First-principles data

Q: What does HSE06+D3 give for a sheet of LaHCl2 (R3m) (1 layer)?
A: The E_vac − E_VBM is 8.36 eV.

Task: estimate the HSEsol result for a (10-11) film of Au3SnBi3 (about 14 Å thick (on the ordered crystal's own axes), with Pb for the outermost Bi).
Answer: N(E) within ~0.2 eV of EF 0.341 states/eV per atom

Q: What does r²SCAN give for a slab model of the (100) surface of Ni2AuGa (about 9 Å thick (on the ordered crystal's own axes), with Co for the outermost Ni)?
A: The net spin moment is 0.36 μB/atom.

Task: estimate the HSE result for the O_{N} defect (site 1 of 2) in hexagonal Zr4AlN3 (P6_3/mmc, No. 194) (1 in 18).
Answer: N(E) within ~0.4 eV of EF 0.239 states/eV per atom

Task: estimate the HSE result for the (100) face of melilite-type Be2Pr2GeO7 (3.8 Å film) (remark: not the ground state).
Answer: calculated bandgap 4.13 eV

Task: estimate the r²SCAN result for a slab model of the (001) surface of AuBiTe (about 10 Å thick (on the ordered crystal's own axes), with Sb for the outermost Bi).
Answer: conduction band minimum below the vacuum level 4.60 eV

Task: estimate the PBEsol+DMFT result for a 2D slab of monoclinic MnPSe4 (C2/m, No. 12) (1 layer).
Answer: calculated bandgap 0.00 eV

Q: What does WC give for monoclinic Ba2CaAl2P4 (C2/m, No. 12) (remark: doubtful: it includes the strain energy of another functional's geometry)?
A: The ΔEf is -1.01 eV per atom.

Q: What does GGA-PBEsol give for the (001) face of monoclinic TiBi4 (C2/c, No. 15) (9.0 Å film)?
A: The surface energy σ is 0.60 J m-2.

Task: estimate the N12 result for the V_{Sb}^0 defect (4-fold site) in tetragonal Ba2Pd4SnSb3 (P-4m2, No. 115) (30-atom cell, from the pure elements) (remark: doubtful: it includes the strain energy of another functional's geometry).
Answer: E_form 2.23 eV

Task: estimate the r2SCAN+D3(BJ)-ATM result for the V_{Al}^0 defect (site 1 of 5) in monoclinic Al5NAs4 (Cm, No. 8) (30-atom cell, from the pure elements).
Answer: E_form 4.12 eV

Task: estimate the GGA-PBEsol result for the V_{Mg}^0 defect in tetragonal ordered Mg0.5Zn0.5O (I-42d, No. 122) (under +0.75% of biaxial strain in the (001) plane, 32-atom cell, from the pure elements).
Answer: E_form 8.17 eV

Task: estimate the BLYP+D3 result for the (100) surface of In2Se5 (I4/m) (10.9 Å film).
Answer: calculated minimum direct energy gap 1.371 eV

Q: What does GGA-PBEsol give for HfTi2CrC4 (C2/m)?
A: The polycrystalline longitudinal elastic wave velocity vl is 7.950 km s⁻¹, the speed of sound (shear waves, polycrystal) is 4.773 km s⁻¹ and the Debye temperature (elastic) is 727.7 K.

Q: What does r²SCAN give for the (010) face of monoclinic Bi2InS4Cl (C2/m, No. 12) (5.8 Å film)?
A: The surface energy σ is 0.58 J m-2.

Q: What does r2SCAN+D3(BJ) give for triclinic Ag7Al (P-1, No. 2)?
A: The N(E) within ~0.4 eV of EF is 0.260 states/eV per atom.

Task: estimate the r²SCAN result for the Mo_{Ge} defect in rutile GeO2 (P4_2/mnm, No. 136) (1 in 8).
Answer: net spin magnetisation per cell 2 μB

Task: estimate the PET-OMAD-S (machine-learned potential) result for monoclinic Sr6Se2Te3S (Cm, No. 8).
Answer: mean atomic volume 32.2 Å³/atom

Task: estimate the TM result for orthorhombic Ti3Ni4Ge2Sn2 (Immm, No. 71).
Answer: N(E) within ~0.4 eV of EF 0.712 states/eV per atom

Task: estimate the GGA-PBEsol result for a slab model of the (010) surface of FeCoSi (about 7 Å thick, with Rh for the outermost Co).
Answer: electron work function 5.04 eV

Q: What does r²SCAN give for the Pt_{Ge} defect in tetragonal MoGe2 (1 in 18)?
A: The N(E) within ~0.4 eV of EF is 0.372 states/eV per atom.

Task: estimate the PET-OMat-S (machine-learned potential) result for rhombohedral Y2MnSeS3 (R-3m, No. 166).
Answer: arithmetic mean of the Voigt and Reuss shear moduli 23.56 GPa, Young's modulus (Voigt–Reuss–Hill average) 62.61 GPa, highest Γ-point phonon frequency of the simulation cell 300.6 cm⁻¹, Y2MnS4–Y2MnSe4 mixing energy (Fd-3m endmembers as reference) 3.653 meV per atom, νH 0.329 and polycrystalline longitudinal elastic wave velocity vl 4.900 km s⁻¹

Task: estimate the HSE12s+SOC result for the (001) face of tetragonal Ta2MoO6 (P4_2/mnm, No. 136) (12.8 Å film) (remark: doubtful: the cell isn't fully relaxed).
Answer: surface energy σ 2.75 J m-2

Q: What does PET-OMat-S (machine-learned potential) give for the (110) face of Hg2CuTi-type Mn2CoGa (4.0 Å film)?
A: The surface energy σ is 1.78 J m-2.